Task: estimate the r²SCAN result for Zr3Ni6Si2 in #229.
Answer: mean formation energy of a set of vacancies 1.98 eV

Task: estimate the r²SCAN result for Hf6W3Mo2Re6Zn in #166.
Answer: mean formation energy of a set of vacancies 3.61 eV

Q: What does r²SCAN give for Ho2ScRu2Si3 in #12?
A: The mean formation energy of a set of vacancies is 2.47 eV.

Q: What does r²SCAN give for C15b HfNi5?
A: The mean formation energy of a set of vacancies is 1.97 eV.

Q: What does r²SCAN give for Hf2MnAl3 in #166?
A: The mean formation energy of a set of vacancies is 2.22 eV.

Task: estimate the r²SCAN result for Zr6GeSi in #38.
Answer: mean formation energy of a set of vacancies 2.57 eV

Q: What does r²SCAN give for CaFeCoSi2 in #119?
A: The mean formation energy of a set of vacancies is 1.95 eV.

Task: estimate the r²SCAN result for C15 ZrFe2 in #227.
Answer: mean formation energy of a set of vacancies 2.91 eV